When a nitrogen–calcium defect pair (NO–CaZr) in baddeleyite (zirconium dioxide) (charge +1, at a 3-fold site of O, C1 symmetry) is calculated with r2SCAN meta-GGA, the d(N–O) at the defect is 1.255 Å and the total spin magnetic moment is 2 μB.
When a tantalum–nitrogen defect pair (TaHf–NO) in ordered Hf<sub>0.5</sub>Zr<sub>0.5</sub>O<sub>2</sub> in Pc (polar orthorhombic phase, Hf and Zr in alternate (001) planes, charge +2, at a 3-fold site of O, C1 symmetry) is calculated with HSE06 at r²SCAN's lattice, the d(N–O) at the defect is 1.503 Å.
When a nitrogen–aluminum defect pair (NO–AlTi) in anatase (titanium dioxide) (charge +1, C1 but nearly Cs symmetry) is calculated with PBEsol at r²SCAN's lattice, the d(N–O) at the defect is 1.327 Å and the mean Al–O distance (defect Al to 2 O neighbours) is 1.788 Å.